First-principles data

Compound; Symmetry; Case; Method; Remark; Result
TiN; Fm-3m, No. 225; Li diffusion by exchange with a vacancy, substitutional on the Ti site, paired with V_Ti; r²SCAN; "not checked against measurements; activation energies built on it missed their lab check"; "barrier to long-range 3D migration 3.31 eV; E_saddle,max (solute hops) − E_min (solute–vacancy pair) 1.72 eV"
Si(100)-(2×1), with one H on each dimer atom; -; "etch step (*Si)2SiF2 + HF(g) + HF(g) → (*Si)SiF3 + *SiH + HF(g) (HF breaking the Si-Si back bond, with a second HF as the proton's relay; once the site has reacted with 1 HF), 1.18 nm² cell"; r²SCAN+rVV10; "not checked against measurements; other bonds change too"; "ΔE_rxn (separated reactants → separated products) -1.29 eV; ΔE_rxn (separated reactants → adsorbed products, before desorption) -1.53 eV; ΔE_des of the gaseous product 0.24 eV"
amorphous Si3N4 with 4.3×10¹⁴ cm⁻² NH2 and 4.3×10¹⁴ cm⁻² NH; -; "reaction [C4H7O2]* + MoCl5 → Cl* + [C4H7O2]MoCl4 at a full inhibitor layer of butanoic acid (bound by nPrCOOH + NH2* → C4H7O2* + NH3; 4.3 per nm²), cell footprint 1.16 nm²"; r²SCAN+rVV10; "not checked against measurements; a structure isn't fully relaxed; from a constrained structure, not a true saddle; its edge-sharing tetrahedra may be unusually reactive; its electronic state is in doubt; one patch of a glass that a learned potential made; other bonds change too; the slab has a lower form"; transition-state energy relative to the adsorbed state 4.28 eV
low-density a-InGaZnO4 (ρ = 5.24 g/cm³); -; "O atom (bonded to 1 In and 2 Ga; 2.96 Å from the defect) at interstitial H (charge -1; as a hydroxyl; nearest metals Zn at 2.5 Å, Ga at 2.7 Å, In at 2.9 Å, Ga at 3.3 Å and Ga at 3.6 Å)"; r²SCAN; "such values missed their lab check; a learned potential made the glass; metals trap two of the electrons, and in HSE06 such forms are almost never as stable as charge +1; includes a lasting rearrangement of the glass"; "¹⁷O quadrupole coupling constant (C_Q) 5.81 MHz; EFG tensor asymmetry 0.42"
gas-phase dissociative ionization e⁻ + SnCl3(NEt2) → SnCl3 + NEt2⁺ (rearranged) + 2 e⁻; -; -; B2GP-PLYP-D3(BJ)//ωB97X-D3(BJ); not checked against measurements; 0 K thermochemical threshold energy 7.67 eV
C2H6 adsorbate on CoSi2(111), Si-terminated; -; -; detailed balance with unit sticking on optB88-vdW//rev-vdW-DF2; the same calculation in rev-vdW-DF2 missed its lab check on binding energies; "common logarithm of the desorption rate coefficient k_des in s⁻¹ at 200 °C 11.5; common logarithm of the desorption rate coefficient k_des in s⁻¹ at 300 °C 11.7; common logarithm of the desorption rate coefficient k_des in s⁻¹ at 400 °C 11.9"
electron-impact production of I⁺ from gaseous GeI with neutral Ge and 2 free electrons in the final state; -; -; CCSD(T)//ωB97X-D3(BJ); "not checked against measurements; an atom's spin-orbit lowering may be too small"; 0 K thermochemical threshold energy 13.03 eV
chlorine substituting for oxygen in amorphous indium gallium zinc oxide (In:Ga:Zn = 4:2:3); -; at the oxygen site whose three bonds to indium measured 2.07, 2.10 and 2.17 Å before defect formation; DD-PBE0; "a learned potential made the glass; not checked against measurements; one site in one model; the ion has left its site, so it's more like an interstitial near a neutral vacancy"; transition level (+/−) below Ec -0.39 eV
exchange reaction MoO2Br2(g) + SiH2I2(g) → MoO2BrI(g) + SiH2BrI(g); -; -; PBE0-D3(BJ)//ωB97X-D3(BJ); not checked against measurements; enthalpy of activation at 298 K (singlet pathway, from separated reactants) 82.7 kJ/mol
cubic SrTiO3; -; Ru_Ti center, best-case growth conditions for incorporation, μ_Ru = 0 eV and μ_Ti = -6.88 eV with the elemental standard states as zero; r²SCAN with HSE06 band edges; "not converged with the cell's size; not checked against measurements"; formation energy (charge +4, Fermi level at VBM) -4.38 eV
SiClOC(CH3)(CHC(CH3)(O)) adsorbed at the PtSi(011) facet terminated by silicon atoms (cell edges ordered b < a < c); -; -; rev-vdW-DF2; this method missed its lab check; formation energy, gas references CH4, H2O, SiH4, HCl and H2 1.46 eV
bare Pt(111); -; reaction MoOF4 → MoOF3* + F*, 1.07 nm² cell; optB88-vdW//r²SCAN+rVV10; "r2SCAN+rVV10 missed its lab check on barriers; its electronic state is in doubt"; "transition-state energy relative to the adsorbed state 0.94 eV; apparent activation energy relative to the separated reactants 0.41 eV"
gas-phase dissociation InMe2(SMe) → InMe2 + SMe; -; -; r²SCAN-D4//ωB97X-D3(BJ); not checked against measurements; dissociation energy at 0 K 3.00 eV
gas-phase reaction MoOF4 + Si(OH)2(OSiH3)2 → Mo(OSi(OH)(OSiH3)2)(OH)F4; -; "second reactant: a molecular model of a geminal silanol; surface modeled: silica"; r²SCAN-D4//ωB97X-D3(BJ); not checked against measurements; H(products) − H(reactants) at 298 K -10.0 kJ/mol
free-standing (001) slab of monoclinic (P21/c) Hf0.5Zr0.5O2 with 3 cation layers; -; alternately stacked hafnium and zirconium planes, uncoated; HSE06 on r²SCAN+rVV10 geometries; not checked against measurements; energy of the parent bulk crystal relative to the bulk monoclinic (P21/c) phase 0.1 meV per cation
Ta; Im-3m, No. 229; Nb replacing Ta at the peak of the γ-surface path for a 1/2[1-11] displacement on (110); PBEsol on r²SCAN geometries; not checked against measurements; E_seg at the site nearest the fault plane, negative for binding -0.005 eV
the aqueous oxidation of the In-N bond of In(OH)2(H2O)-NH2 (a cluster model of InN) by H2O2; -; 3 further explicit waters, etchant at 1 mol/L, multistep oxidation; ωB97M-V/SMD//B3LYP-D4; "this method missed its lab check; includes the metal's uptake of water; the metal may hold too few waters"; "electronic complexation energy (reactant complex minus separated reactants) -79.3 kJ/mol; electronic energy of the In–O bond-forming first transition state with respect to the separated reactants -39.5 kJ/mol; electronic energy of the pre-cleavage intermediate bearing a new non-water ligand on the metal, referenced to the free reactants -77.8 kJ/mol; ΔEel(separated reactants → product complex) -153.3 kJ/mol"
Zn-Si co-doped wurtzite AlN with 8.33% Zn and 8.33% Si on the cation sites; -; (0001) film, εxx = εyy = -1%, single SQS cell (Al40Zn4Si4N48); r²SCAN; the same calculation in r2SCAN+rVV10 missed its lab check; piezoelectric coupling coefficient kt^2 3.9 %
2H-MoSe2 (P63/mmc) with Ta on 12.5% of the Mo sites (2.0×10²¹ cm⁻³); -; bulk layered crystal, periodic array of neutral dopants, at the undoped r2SCAN+rVV10 lattice, no spin-orbit coupling; LAK on r²SCAN+rVV10 geometries; the same calculation in HSE06 missed its lab check; computed ΔEg on doping (host-like band edges) -0.090 eV
α-Al2O3(0001) following HBr adsorption on the bare surface to θ = 7.3 nm⁻²; -; simulation cell with a 1.37 nm² cross-section parallel to the surface; r²SCAN+rVV10; a rebuilt layer, which a real surface needn't reach; "mean Bader charge before modification of surface Al bonded to 1 Br of the added atoms 2.55 e; mean Bader charge of surface Al bonded to 1 added Br, after modification 2.54 e; avg. Al-O back bond length, surface before modification, intact bonds, surface Al with 1 added Br 1.687 Å; mean Al–O back-bond length after modification, intact back bonds of surface Al bonded to 1 added Br 1.776 Å"
the reaction (CH3)2NNH2* → CH3N(CH2)NH2* + H* on Mo(110); -; -; optB88-vdW//rev-vdW-DF2; not checked against measurements; ΔE of reaction with adsorbates at infinite separation -0.68 eV
protonolysis intermediate (TiI4 + N2H4 → Ti(NH2NH)I3 + HI, gas phase); -; total spin 0, its only reacting bonds being the reactant-side H-N and the product-side Ti-N; ωB97X-D3(BJ); -; "scissile Ti–I bond distance 4.45 Å; Mayer bond order of the Ti–I bond broken in the reaction 0.04; scissile H–N bond distance 1.07 Å; Mayer bond order of the H–N bond broken in the reaction 0.80; d(Ti–N) for the bond formed by the reaction 2.06 Å; Mayer bond order of the new Ti–N bond made by the reaction 1.27"
H2O adsorbed on Ru(10-15); -; -; detailed balance with unit sticking on r²SCAN+rVV10//rev-vdW-DF2; the same calculation in rev-vdW-DF2 missed its lab check on binding energies; "common logarithm of the desorption rate coefficient k_des in s⁻¹ at 200 °C 4.9; common logarithm of the desorption rate coefficient k_des in s⁻¹ at 300 °C 6.6; common logarithm of the desorption rate coefficient k_des in s⁻¹ at 400 °C 7.8"
α-AlF3(01-12) carrying one AlF3 adspecies; -; reaction AlCl2* + F* + HCl(g) → AlCl3* + HF(g) at the added Al atom (originally bonded to 5 F), simulation cell with a 1.92 nm² cross-section parallel to the surface; r²SCAN+rVV10; "not checked against measurements; a state may be metastable"; energy of reaction for ligand uptake 0.53 eV
Ni2Si; Pnma, No. 62; hydrogen displaced off-center from the silicon lattice site; r²SCAN + defect scattering theory; not checked against measurements; "isotropic average of the dilute-limit defect resistivity per at.% 15.1 μΩ cm per at.%; dilute-limit defect resistivity per at.% for current along a 13.6 μΩ cm per at.%; dilute-limit defect resistivity per at.% for current along b 14.7 μΩ cm per at.%; c-axis residual resistivity per atomic percent in the dilute limit 16.9 μΩ cm per at.%"
gaseous CCl3O; -; name: trichloromethoxy radical; ωB97X-D3(BJ); -; "lowest net atomic charge on Cl from Hirshfeld population analysis -0.02 e; most positive chlorine Hirshfeld atomic charge 0.04 e; C partial atomic charge (Hirshfeld) 0.08 e; O partial atomic charge (Hirshfeld) -0.09 e; least positive Hirshfeld spin population of any chlorine atom 0.02; highest Hirshfeld spin population among the chlorine atoms 0.19"
missing oxygen atom in amorphous In-Zn oxide with an In-to-Zn atomic ratio of 1:1; -; sample #3, 162 atoms; r²SCAN + transition-state theory; "a learned potential made the glass; not checked against measurements"; "log10 of the defect diffusion coefficient in cm²/s for charge state +2 at 100 °C -13.9; log10 of the defect diffusion coefficient in cm²/s for charge state +2 at 200 °C -11.8; log10 of the defect diffusion coefficient in cm²/s for charge state +2 at 300 °C -10.4; log10 of the defect diffusion coefficient in cm²/s for charge state +2 at 400 °C -9.4"
InP:Cd (F-43m, N_Cd = 7.3×10²⁰ cm⁻³, 3.7% of In sites); -; periodically repeated neutral impurity, at the pure host's r2SCAN+rVV10 lattice constants, SOC not included; LAK on r²SCAN geometries; the same calculation in HSE06 missed its lab check; "energy upshift ΔE of the fundamental absorption edge 0.298 eV; hole effective mass from the plasma frequency 0.569 mₑ; unscreened free-carrier plasma energy 1.33 eV"
rutile SnO2; P42/mnm; Mg migration by the interstitial mechanism, path: the lowest for long-range travel along one line, charge +2; r²SCAN; not checked against measurements; "lowest principal value of the elastic dipole difference, saddle point minus orientation-averaged ground state (positive = expansive) 2.5 eV; intermediate principal value of the saddle-point elastic dipole tensor relative to the orientation-averaged ground state (positive = expansive) 2.5 eV; largest principal value of the saddle-point elastic dipole tensor relative to the orientationally averaged ground-state dipole tensor (positive for lattice expansion) 2.6 eV"
amorphous ternary oxide containing indium and zinc in a mole ratio of 1 to 2; -; "In atom (neighbours O at 2.10, 2.16, 2.20 and 2.37 Å; nearest metal Zn at 2.94 Å; 1.84 Å from the defect) with the most spin in its sphere at an O vacancy (charge +1; the missing O was bonded to 2 In and 2 Zn; nearest metals In at 1.8 Å, Zn at 2.0 Å, In at 2.6 Å, Zn at 3.0 Å and Zn at 3.0 Å)"; r²SCAN; "not checked against measurements; a learned potential made the glass; this method's Ga and In couplings were 30 to 70% too small in two measured radicals; the isotropic part lacks core polarization; this form is never the stable one in HSE06"; "A_iso(¹¹⁵In) 2653 MHz; ¹¹⁵In hyperfine interaction along the principal axis of weakest coupling 2571 MHz; intermediate-magnitude principal value of the ¹¹⁵In hyperfine tensor 2574 MHz; A_max(¹¹⁵In) (hyperfine principal value of largest magnitude) 2814 MHz"
WCl2 + H channel of gas-phase WHCl2 dissociation; -; -; r²SCAN-D4//ωB97X-D3(BJ); "not checked against measurements; a ground state's spin is unsure"; dissociation energy at 0 K 2.95 eV
gas-phase reaction YCp3(NH2Me) → YCp3 + MeNH2; -; -; a collision-limit estimate on ωB97M(2)//PBE0-D3(BJ); not checked against measurements; "log₁₀ of the upper-bound high-pressure-limit rate coefficient in s⁻¹ at 200 °C 8.6; log₁₀ of the upper-bound high-pressure-limit rate coefficient in s⁻¹ at 300 °C 10.1; log₁₀ of the upper-bound high-pressure-limit rate coefficient in s⁻¹ at 400 °C 11.2"